{"compound": "Ti10NiAl4Sb", "space_group": "I422", "method": "GGA-PBE", "net magnetization [μ_B/atom]": 0.00}
{"compound": "Al2FeLa3O9", "space_group": "Cmmm", "system": "+4.5% biaxial strain in the (001) plane, other dimensions held", "method": "GGA-PBEsol", "net magnetization [μ_B/atom]": 0.27}